## NiAuIn₄ [P4/mmm]
PBEsol results
remark: without LO-TO splitting
highest-frequency Γ mode without LO–TO splitting: 187 cm-1

## Ra₂MgF₆ [I4/mmm], point defect Vac_Ra⁰, supercell size: 45 atoms
HSE06 results
computed widest band gap in the vicinity of the Fermi level: 7.649 eV
computed electronic gap between occupied and empty levels: 0.000 eV
total spin moment ms of the cell: 2 Bohr magnetons
highest spin magnetic moment among all atomic sites: 0.364 Bohr magnetons

## tantalum monoboride (100) surface [Cmcm], 6.5-Å-thick slab
BEEF-vdW results
remark: doubtful: it includes the strain energy of another functional's geometry
γ_surf: 4.3 J m-2

## MnRuNiAl (110) surface [F-43m], 4.1-Å-thick slab
SOGGA results
total magnetic moment per atom: 0.9 μ_B/atom

## Sc₂SnN, slab model of the (11-20) surface, ~10 Å thick, indexed on the ordered crystal's axes, outermost Sc replaced by Al
PBEsol results
electronic DOS in a window of about ±0.2 eV centered on the Fermi energy: 0.373 states/eV per atom

## BaIrRhB₂ (100) surface [I-4m2], 5.8-Å-thick slab
LDA results
electronic DOS in a window of about ±0.2 eV centered on the Fermi energy: 0.496 states/eV per atom

## ScPd₄Au₃ (100) surface [I4/mmm], 8.2-Å-thick slab
HISS results
remark: doubtful: it includes the strain energy of another functional's geometry
γ_surf: 1.3 J m-2

## In₃GaAl₃P₇ [Imm2]
r2SCAN results
computed widest band gap in the vicinity of the Fermi level: 1.639 eV
computed electronic gap between occupied and empty levels: 1.639 eV

## Mg₈SeTe₇ [Pmm2]
PBEsol results
formation energy from the elements: -0.9 eV/atom

## TiMnRuAl [F-43m], point defect Mo_Mn, 1 out of 8
PBEsol results
remark: doubtful
total spin moment ms of the cell: 16.23 Bohr magnetons

## Cs₂Rb₂Cd₄SbAs₃ [I4mm]
r2SCAN results
mean atomic volume: 32 Å³/atom

## MnNiCu2 [I-4m2], (100) surface, 7.2 Å film
MS-B86bl results
remark: doubtful: it includes the strain energy of another functional's geometry
γ_surf: 1.8 J m-2

## BaMn₃As₃ (10-10) surface [P6₃/m], 15.0-Å-thick slab
HSE06 results
remark: doubtful
work function: 3.0 eV

## YAu₂In, slab model of the (11-20) surface, ~9 Å thick, indexed on the ordered crystal's axes, outermost Au replaced by Pd
PBEsol results
average nearest-neighbor distance ⟨dNN⟩: 2.781 Å
geometric thickness (center to center of the outermost atoms): 7.359 Å
distance from a substituted site to the nearest host atom in the film: 2.690 Å

## Li2BaSiSSe3 [Cm]
r2SCAN results
formation energy from the elements: -1.5 eV/atom

## IrPdGe [P4/nmm], (100) surface, 5.8 Å film
WC results
work function: 5.0 eV

## Ga₄Al₂N₅P [R3], point defect Vac_N⁰ (site 1 of 3), supercell size: 24 atoms
vdW-DF2 results
total spin moment ms of the cell: 0.998 Bohr magnetons
highest spin magnetic moment among all atomic sites: 0.070 Bohr magnetons

## Mn3Co2Pt2Ni5 [Pm], Ag substituting for Pt (next to 4 Co, 4 Mn, 2 Ni and 2 Pt), 1 in 4
PBEsol results
unit-cell parameter a: 5.139 Å
lattice parameter b: 3.545 Å
lattice parameter c: 8.091 Å
average nearest-neighbor distance at the 12-coordinate dopant site: 2.612 Å
volumetric strain based on volume per atom: 0.841 %

## SrSn₂Ge₂, slab model of the (11-20) surface, around 10 Å in thickness, indices relative to the ordered structure's axes
PBEsol results
work function: 3.8 eV

## PdPt₂NiGe₂ (11-20) surface [P3m1], 8.0-Å-thick slab
HSE06 results
electronic DOS in a window of about ±0.2 eV centered on the Fermi energy: 0.385 states/eV per atom

## PdAgZn2 [P4/mmm], Cu substituting for Pd, 1 in 8
r2SCAN results
electronic DOS in a window of about ±0.4 eV centered on the Fermi energy: 0.302 states/eV per atom

## dilithium oxide (001) surface [P4₂/mnm], 9.2-Å-thick slab
HSE06 results
γ_surf: 1.2 J m-2

## MgTi₂Ir₂Co₂Al [P-4m2]
r2SCAN results
electronic DOS in a window of about ±0.4 eV centered on the Fermi energy: 0.312 states/eV per atom
degree of spin polarisation around EF: 63.28 %
highest spin magnetic moment among all atomic sites: 1.115 Bohr magnetons

## V₂WSi₆ [C222], point defect Va_W⁰, vs. pure elements, 36 atoms/cell
HSE06 results
remark: doubtful: it includes the strain energy of another functional's geometry
energy of formation: 3.2 eV